Simulation summary

r2SCAN+rVV10 predicts that C₁₁H₁₂N₄ (space group P1̄, no. 2) has a hole mass (at 23° from [1−11]) of 1.9 m_e, a hole mass (at 11° from [111]) of 4.2 m_e and a hole mass (at 23° from the normal to the bc plane) of 18 m_e.